SrScZr$_2$N$_4$ (R$\bar{3}$m) by r2SCAN → bulk modulus 195 GPa
BaLa8 (I4/mmm) by r2SCAN+rVV10 → bulk modulus 21 GPa
HfZrPd (P4/nmm) by PBEsol → bulk modulus 133 GPa
PrFeGe$_2$O$_7$ (P2$_1$/c) by r2SCAN+U → bulk modulus 140 GPa
Ca3SnTe4 (Pm-3m) by r2SCAN+rVV10 → bulk modulus 44 GPa
Ag$_2$HgGeTe$_4$ (P$\bar{4}$2m) by r2SCAN+rVV10 → bulk modulus 46 GPa
MnFeH$_4$ (P1) by r2SCAN → bulk modulus 75 GPa
strontium zirconium selenide (Pnma) by r2SCAN → bulk modulus 62 GPa
Sc$_4$Hf$_2$C$_4$NBr (P$\bar{3}$m1) by r2SCAN → bulk modulus 148 GPa
V$_7$S$_8$ (P$\bar{1}$) by r2SCAN → bulk modulus 71 GPa
Hg3Cd7F20 (C2/m) by r2SCAN+rVV10 → bulk modulus 116 GPa
NaBiSe2 (R-3m) by r2SCAN+rVV10 → bulk modulus 41 GPa
KYSiS$_4$ (P2$_1$) by r2SCAN → bulk modulus 27 GPa
Fe$_4$BSb$_2$ (I4/mcm) by r2SCAN → bulk modulus 91 GPa
CuMg$_4$O$_5$ (C2/m) by r2SCAN+U → bulk modulus 164 GPa
CuGeAsS (R3m) by r2SCAN → bulk modulus 76 GPa
MnBe2P2 (P-3m1) by r2SCAN → bulk modulus 93 GPa
RbSc3Th2Se6 (P-3m1) by r2SCAN → bulk modulus 71 GPa
Cs$_3$HgInTeS$_3$ (P2$_1$/c) by r2SCAN → bulk modulus 16 GPa
Gd$_6$Y$_6$Al$_{16}$Si$_3$O$_{48}$ (R3) by r2SCAN → bulk modulus 174 GPa
RbSc$_4$B$_6$O$_2$ (R$\bar{3}$m) by r2SCAN+rVV10 → bulk modulus 161 GPa
LiBi$_4$S$_7$ (P1) by r2SCAN+rVV10 → bulk modulus 31 GPa
AlSiCN (Pmc21) by r2SCAN → bulk modulus 219 GPa
SnGe$_2$ (I4$_1$/amd) by r2SCAN → bulk modulus 58 GPa